AlGa2PSb2 (I-4m2) by DFT (LDA) -> energy of formation 0.06 eV per atom
Ge5SSe3Te (R3m), -0.5% biaxial strain in the (0001) plane by DFT (LDA) (remark: doubtful: it relaxed to a cell whose proportions differ from the given one's by over 8%) -> volume 22.1 Å³ per atom
MgOF (C2/m) by DFT-HSE06 -> theoretical band gap 5.95 eV
Ga6PSb5 (P3m1) by DFT (LDA) -> energy of formation -0.14 eV per atom
InGa2AlAs4 (P-42m) by PET-MAD-S 1.6 (machine-learned potential) -> volume 24.2 Å³ per atom
CaK4Se2SnTe2 (Pm) by PET-OMat-S+D3(BJ) (machine-learned potential) (remark: without LO-TO splitting) -> top optical phonon 258 cm⁻¹
PdPtRhZr (Pmmm) by DFT-r2SCAN -> lowest optical phonon at the zone centre (negative if imaginary) 126.4 cm⁻¹
LiAlS2 (R-3m) by PET-MAD-S 1.6 (machine-learned potential) (remark: without LO-TO splitting) -> top optical phonon 483 cm⁻¹
Cl2H5N (Imm2) by PET-OMat-S+D3(BJ) (machine-learned potential) -> energy of formation -0.76 eV per atom
BiI6KSr (P312) by WC (remark: without LO-TO splitting) -> top optical phonon 140 cm⁻¹
Au4Fr4SSe3 (Imm2) by DFT-HSE06 -> theoretical smallest direct gap 2.673 eV
Au3In2Ni (P-3m1) by DFT-HSE06 -> energy of formation -0.10 eV per atom
AuBaZn3 (I4mm) by r2SCAN+rVV10 -> energy of formation -0.36 eV per atom
CaMg3Se4 (Cm), at 1 GPa by DFT-PBEsol -> theoretical smallest direct gap 1.762 eV
GeSi2Sn2 (R3m) by GFN1-xTB (tight binding) -> energy of mixing from Sn2Si3 and Sn2Ge3 in the R3m structure -79.13 meV/atom
BrFrI2Rb2 (Cm) by DFT-PBEsol -> shear modulus (Hill average) 5.24 GPa, Young's modulus (Hill average) 13.57 GPa, highest zone-centre vibration of the computed cell 93.89 cm⁻¹, energy of mixing from FrRb2Br3 and FrRb2I3 in the P-3m1 structure 6.967 meV/atom, Poisson's ratio (Hill average) 0.294, longitudinal speed of sound in a polycrystal 2.084 km/s
GaAl2N3 (Immm), -1.6% uniaxial strain along [010] by DFT-PBEsol -> volume 8.6 Å³ per atom
CuAu-I-type MnPd, -0.75% uniaxial strain along [110] by DFT-r2SCAN -> net moment 0.00 μB per atom
Cl4LiY (C2/m), +1% uniaxial strain along [010] by HSE06+D3 -> lowest optical phonon at the zone centre (negative if imaginary) 69.71 cm⁻¹
Br2H4MoRb2 (I4/mmm) by r2SCAN+rVV10 -> volume 21.8 Å³ per atom
AsBrSr2 (R-3m), +1.2% biaxial strain in the (0001) plane by DFT-PBEsol -> static permittivity 13.5
Cs2RbAlCl6 (Fm-3m) by DFT-r2SCAN -> mean electronic relative permittivity 2.545, long-wavelength refractive index (mean over directions) 1.595, birefringence (extraordinary less ordinary index) 0.000
AgAlZr2 (Pmm2) by DFT-PBEsol -> volume 19.0 Å³ per atom
Al3Co6Cr2V (Immm) by DFT-PBEsol -> energy of formation -0.31 eV per atom